First-principles data

Within DFT (r2SCAN), MgMoRu$_2$ (#225) is found to have a ratio of absorption cross-section to particle volume for a small sphere suspended in water at wavelengths of 400 to 700 nm of 5.6 μm²/μm³ and a ratio of absorption cross-section to particle volume for a small sphere suspended in water at wavelengths of 700 to 1350 nm of 2.0 μm²/μm³. Within r2SCAN shifted to the HSE06 gap, SrYO(BO$_3$) (#62) is found to have an optical absorption edge at 1 μm⁻¹ (direct transitions only) of 6.23 eV, a theoretical offset of the absorption onset above the band gap of 0.32 eV, an optical absorption edge at 10 μm⁻¹ (direct transitions only) of 7.45 eV, a direct absorption coefficient at 589 nm of 0.00 per μm and a η$_{max}$ of an ideal 0.5 μm thick solar cell (direct transitions only) of 0.0 %. Within r2SCAN+U, UMoO4 (Cmmm) is found to have an effective mass of electrons along the crystallographic c axis of 1.6 mₑ, a b-axis electron effective mass of 5.2 mₑ and an electron effective mass along the a axis of 41 mₑ. Within r2SCAN+rVV10, Y$_7$AuSe$_5$ (#63) is found to have a DOS(E$_F$) of 0.53 per eV per atom. Within r2SCAN+SOC, Sr$_2$ZnBiP (#11) is found to have a r2SCAN-calculated gap including spin-orbit effects of 0.46 eV. Within DFT (r2SCAN), KRaY(BO3)2 (R3m) is found to have a theoretical E$_g$ (direct) of 4.55 eV and a theoretical band gap including spin-orbit coupling of 4.56 eV. Ba$_4$PdPtCl$_2$ (#10) was studied in r2SCAN+rVV10, where its electron occupation of the 5p subshell per barium atom equals 6.0, its occupied Ba 5p band centre relative to E$_F$ equals -14.31 eV, its electron occupation of the 4d subshell per palladium atom equals 9.7, its occupied Pd 4d band centre relative to E$_F$ equals -2.97 eV, its electron occupation of the 5d subshell per platinum atom equals 9.5 and its occupied Pt 5d band centre relative to E$_F$ equals -3.06 eV. Within r2SCAN+rVV10, TlHgAuS$_2$ (#13) is found to have a splitting of the top two valence bands of 0.49 eV. Within DFT (r2SCAN), Mg$_3$Bi (#139) is found to have an average Bader volume of Mg of 14.0 Å³ and an average Bader volume of Bi of 54.3 Å³. Within DFT (r2SCAN), Sc$_5$IrZn$_4$ (#123) is found to have a theoretical band gap including spin-orbit coupling of 0.00 eV. Na3Tb2BiS6 (C2/m) was studied in DFT (r2SCAN), where its electron occupation of the 5d subshell per terbium atom equals 1.8, its electron occupation of the 6s subshell per bismuth atom equals 2.0, its occupied Bi 6s band centre relative to the VBM equals -9.37 eV, its electron occupation of the 6p subshell per bismuth atom equals 2.1, its electron occupation of the 3p subshell per sulfur atom equals 4.9 and its occupied S 3p band centre relative to the VBM equals -1.65 eV. Within DFT (r2SCAN), Sc$_5$ZrCu$_4$ (#123) is found to have a DOS(E$_F$) of 0.74 per eV per atom. Within r2SCAN+U+rVV10, ZnMn$_3$O$_{10}$ (#2) is found to have an average Bader volume of Zn of 10.2 Å³, an average Bader volume of Mn of 6.7 Å³ and an average Bader volume of O of 13.3 Å³. Hf$_3$Ag$_2$In$_3$ (#71) was studied in DFT (r2SCAN), where its silver electric field gradient (V$_{zz}$) equals 1.88 ×10²¹ V/m² and its η of the EFG at Ag equals 0.21. Within DFT (r2SCAN), Mg$_2$AuGa (#11) is found to have a wavelength of the dip in reflectivity of 480 nm and a dip reflectivity R$_{dip}$ of 63 %. LuTiO$_3$ perovskite was studied in r2SCAN+U, where its mean combined spin moment of each Ti atom and the polarization it induces equals 1 μB.